DFT results

| formula | symmetry | case | theory | d_min(Cu–Cu) [Å] | d_min(Cu–Mo) [Å] | d_min(Mo–Mo) [Å] |
|---|---|---|---|---|---|---|
| Mo | Im-3m | random substitution of molybdenum by copper, concentration of 6.0 per 100 host sites | PBEsol | 2.57 | 2.63 | 2.61 |